First-principles data

[DFT (LDA)] rhombohedral Cd2Ni3Si (space group R-3m, rhombohedral): E_form = -0.28 eV atom⁻¹
[PET-OMAD-S (machine-learned potential)] tetragonal YCu3P (space group I4mm, tetragonal): E_form = -0.57 eV atom⁻¹
[MACE-MPA-0 (machine-learned potential)] wurtzite-kesterite Ag2ZnSiS4, -3% uniaxial strain along [001]: lowest optical-branch frequency at the BZ center (negative for an imaginary mode) = 30.05 cm^-1
[DFT-r2SCAN] PdPbBr6 (space group R-3m) (remark: doubtful): direction-averaged optical dielectric constant = 8.690, static refractive index n(0) averaged over directions = 2.948
[DFT-r2SCAN] cubic ScIr2Pb (space group Fm-3m, cubic): lowest optical-branch frequency at the BZ center (negative for an imaginary mode) = 99.18 cm^-1
[r2SCAN+D3(BJ)-ATM] LiLu2NbO6 (space group R3) (remark: doubtful): directionally averaged hole effective mass (harmonic mean) = 2.222 m_0
[DFT-r2SCAN] trigonal BaMnWO6 (space group P312, trigonal), +2% uniaxial strain along [11-20], other dimensions held: net spin moment = 0.33 μ_B/atom
[DFT-r2SCAN] trigonal InGa3N3As (space group P3m1, trigonal), on the lattice of InAl3N3As: average nearest-neighbor distance ⟨dNN⟩ = 2.016 Å, Ga-site bond distance averaged over the first neighbor shell = 2.001 Å